Al3Ni2 [P-3m1, #164], isolated [2-1-10] wire in vacuum, 0.66 nm in diameter,, 10 atoms per unit cell, composition Al6Ni4 | PBEsol on rescaled r2SCAN geometries (remark: this method missed its lab check on elements' work functions) | work function: 4.27 eV
Br/Rh(111) with 16.1 Br atoms nm⁻² adsorbed on the originally clean surface, periodic surface cell, 0.75 nm² in area | rev-vdW-DF2//r2SCAN+rVV10 (remark: a rebuilt layer, which a real surface needn't reach; r2SCAN+rVV10 missed its lab check on level shifts; r2SCAN+rVV10's magnetism here may be an artefact) | work function Φ: 6.63 eV | work function change upon surface modification: 1.18 eV
adlayer of Cp on Al/Cu-terminated θ-CuAl2(101), slab area 1.88 × 10⁻¹⁴ cm² per cell | rev-vdW-DF2 | work function at a coverage of 2.1 per nm²: 4.15 eV | mean atoms-in-molecules (Bader) net charge per adsorbate at 2.1 per square nanometre: -0.64 e | work function at a coverage of 3.2 per nm²: 4.26 eV | mean atoms-in-molecules (Bader) net charge per adsorbate at 3.2 per square nanometre: -0.67 e | work function at a coverage of 4.3 per nm²: 4.24 eV | mean atoms-in-molecules (Bader) net charge per adsorbate at 4.3 per square nanometre: -0.67 e
Ni [Fm-3m, #225], isolated [100] wire in vacuum, 0.59 nm in diameter,, 9-atom repeat unit | RPBE on rescaled PBEsol geometries (remark: this method missed its lab check on elements' work functions) | work function: 4.12 eV